Within DFT-r2SCAN, Br1 Cl1 Cs1 Li1 O8 in R3m is found to have a threshold energy for strong absorption (10 per micrometer) of 5.199 eV, a 589 nm reflectivity of 6.859 %, an optical constant n at 589 nm of 1.710, an extinction coefficient k at 589 nm of 0.000, an optical constant n at 193 nm of 1.723 and an extinction coefficient k at 193 nm of 0.332. Within DFT-r2SCAN, Bi1 O6 Sr2 Ta1 in Fm-3m is found to have a volume per atom of 15.4 Å³ per atom. C11H12FIN4O3 in P1 was studied in rVV10, where its heat of formation equals -0.30 eV atom⁻¹. Within DFT (LDA), ordered TiGe0.4Si0.6 in P2/m (1.5 GPa) (remark: doubtful) is found to have a density of states within about 0.2 eV of the Fermi energy of 0.570 states/eV per atom. Cu4 Hg1 S5 in I-4 was studied in SevenNet-0 (machine-learned potential), where its volume per atom equals 19.2 Å³ per atom. Within GW (G0W0 from HSE06), Ge4 S3 Sn2 Te3 in P3m1 is found to have a calculated minimum vertical band gap of 0.741 eV. Within DFT-PBEsol, RhCo6Pd in P-6m2 is found to have a total magnetic moment per atom of 1.41 Bohr magnetons per atom. Within DFT-r2SCAN, Cr1 In1 O4 in P-3m1 is found to have an effective mass of electrons of 3.11 m_e. Ag3 Al2 In1 Se6 in I-4 (4 GPa) was studied in DFT-r2SCAN, where its effective mass of electrons equals 0.15 m_e. Mg2Ni3Si in R-3m (-3% uniaxial strain along [0001]) was studied in DFT-r2SCAN, where its volume per atom equals 12.7 Å³ per atom. Ga2 Se4 Te1 in I4/m (+1% uniaxial deformation along [001]) was studied in GLLB-SC, where its directional harmonic mean hole mass ⟨1/m_h*⟩⁻¹ equals 1.329 m_e. Sc2In3AlN6 in P3m1 was studied in DFT-HSE06, where its calculated minimum vertical band gap equals 2.634 eV. Mg2 Pb2 S1 Se3 in P4mm was studied in DFT-PBEsol, where its volume per atom equals 24.0 Å³ per atom. SnSi4 in Imm2 was studied in DFT-r2SCAN, where its volume per atom equals 22.7 Å³ per atom. Ag1 Ge2 Pd8 in C2/m was studied in DFT-PBEsol, where its density of states within about 0.4 eV of the Fermi energy equals 0.487 states/eV per atom. Ta4ZnSnC2 in P-6m2 was studied in PET-OMAD-S (machine-learned potential), where its VRH shear modulus G equals 74.54 GPa, its Young's modulus (Voigt–Reuss–Hill average) equals 195.7 GPa, its elastic stiffness coefficient c11 equals 268.8 GPa, its elastic stiffness coefficient c12 equals 114.8 GPa, its elastic stiffness coefficient c13 equals 137.9 GPa and its elastic stiffness coefficient c33 equals 249.2 GPa. Within DFT-r2SCAN, Pt1 Rh2 Y3 in P4/mmm (using the Sc3Rh2Pt cell parameters) is found to have a bulk modulus B of 238 GPa. Within PBEsol+DMFT, rhodium is found to have a max. long-lived d moment (PM state) of 0.129 μ_B, a largest equal-time local magnetic moment of any d shell of 1.327 μ_B and a quasiparticle mass enhancement 1/Z of 1.223. Within DFT-PBEsol, Al2 In6 O1 in Fm-3m (using the Sc6Al2O cell parameters) (remark: doubtful) is found to have a density of states within about 0.2 eV of the Fermi energy of 0.415 states/eV per atom. Within DFT-r2SCAN, C1 Ge2 Si11 in Imm2 (6 GPa) is found to have a density of states within about 0.4 eV of the Fermi energy of 0.044 states/eV per atom. Within PBEsol+DMFT, Co1 In2 in Fm-3m is found to have a max. long-lived d moment (PM state) of 0.316 μ_B, a largest equal-time local magnetic moment of any d shell of 1.404 μ_B and a quasiparticle mass enhancement 1/Z of 1.524. Within HSE06+D3(BJ), C10H8ClP3 in P-1 is found to have a bulk modulus B of 9 GPa. Cd1 S1 Se5 Zn5 in P3m1 was studied in DFT-PBEsol, where its bulk modulus B equals 64 GPa. C1 N4 Si1 Sr2 in C2/m ((001) biaxial strain, ε = -2.4%) was studied in HSE06@PBE, where its calculated band-gap energy equals 2.36 eV. Cr1 Nb2 V1 in P4/mmm was studied in DFT-HSE06, where its Debye temperature Θ_D from the average sound velocity equals 222.4 K. Al1 Pt4 Zn3 in I4/mmm was studied in DFT-HSE06, where its heat of formation equals -0.86 eV atom⁻¹. Ge4 Ni3 Sn1 Y2 in P-4m2 was studied in DFT-PBEsol, where its density of states within about 0.2 eV of the Fermi energy equals 0.326 states/eV per atom. Within DFT-HSE06, Na1 Po2 Y1 in R-3m (remark: doubtful: it includes the strain energy of another functional's geometry) is found to have a heat of formation of -1.30 eV atom⁻¹. Experiment gives unstrained RuO2 (P42/mnm) a density of 7.05 g/cm³. Within DFT-r2SCAN, ruthenium dioxide in C2/m ((001) biaxial strain, ε = +1%) is found to have a cell parameter a of 14.09 Å, a b of 3.130 Å, a lattice parameter c of 4.571 Å, a theoretical density of 6.585 g/cm³, an average nearest-neighbor distance of 1.938 Å and a shortest O nearest-neighbour distance of 1.913 Å. Within DFT-PBEsol, Co1 Cu1 Ni1 in P4/nmm is found to have a density of states within about 0.2 eV of the Fermi energy of 0.899 states/eV per atom, a DOS spin polarization near E_F of -61.95 % and a max. atomic spin moment m_s of 1.639 μ_B. Co6 Cr1 W1 in Pmm2 was studied in DFT-r2SCAN (remark: doubtful), where its theoretical density equals 10.86 g/cm³, its average nearest-neighbor distance equals 2.460 Å, its cell parameter a equals 4.083 Å, its b equals 5.017 Å, its lattice parameter c equals 4.401 Å and its average distance from the Co site to its 12 nearest neighbors equals 2.515 Å. Within DFT-HSE06, Cd1 S2 Se3 Zn4 in Imm2 is found to have an effective mass of electrons of 0.15 m_e.